First-principles data

| formula | symmetry | case | method | remark | ΔHf [eV atom⁻¹] |
|---|---|---|---|---|---|
| MnPt7Si2 | I4/mmm | - | DFT (r2SCAN) | doubtful: it includes the strain energy of another functional's geometry | -0.68 |
| BaSrCdLaTe4 | Imma | 50% unlike-species pairs, Imma ordering | SevenNet-0 (machine-learned potential) | - | -1.42 |
| V6RhPd | Pm-3 | - | RPA@r2SCAN | - | -0.26 |
| SrHOI | C2/m | - | DFT (PBEsol) | - | -1.98 |
| HfNbC2 | P4/mmm | - | DFT (r2SCAN) | - | -0.95 |
| Hf2FeSi | Amm2 | - | hybrid DFT (HSE06) | doubtful: the cells may be in different spin or electronic states, so their differences needn't come from the stated change | -0.26 |
| Sn2Sb2O7 | C2/m | - | DFT (LDA) | - | -1.51 |
| Co2InBi2 | P21/m | - | DFT (r2SCAN) | doubtful: it includes the strain energy of another functional's geometry | 0.32 |
| Sc4PtAg3 | P4/mmm | - | DFT (PBEsol) | - | -0.54 |
| Au5Ni4 | C2/m | - | PET-OMat-S (machine-learned potential) | - | 0.09 |
| Ti3Pt | Pm-3m | - | rMS-RPBEl | - | -0.54 |
| Fe5Pb | P-3m1 | - | DFT (PBEsol) | - | 0.24 |